Computed values

compound; symmetry; method; remark; result
CaAgSb; Pnma; r2SCAN + spin-orbit coupling; The undoped crystal's own electrons and holes change the coefficient by 10 μV/K or more up to 10¹⁸ per cm³ at 300 K, up to 10¹⁹ at 600 K and up to 10¹⁹ at 900 K, and the second set's often at heavier doping and lower temperature too. Those values hang on the gap, and on giving electrons and holes the same relaxation time. r2SCAN usually makes a gap too narrow. HSE06 gives these bands a gap of 0.33 eV; "intrinsic S at room temperature 85 uV/K; intrinsic S at 600 K 33 uV/K; intrinsic S at 900 K 9 uV/K"
Ag3PO4 (silver phosphate); Pmn2_1; r2SCAN + spin-orbit coupling; The undoped crystal's own electrons and holes change the coefficient by 10 μV/K or more up to 10¹⁹ per cm³ at 600 K and up to 10²⁰ at 900 K, and the second set's often at heavier doping and lower temperature too. Those values, of which some even have their sign reversed, hang on the gap, and on giving electrons and holes the same relaxation time. r2SCAN usually makes a gap too narrow. HSE06 gives these bands a gap of 1.85 eV; "intrinsic S at 600 K -465 uV/K; intrinsic S at 900 K -325 uV/K"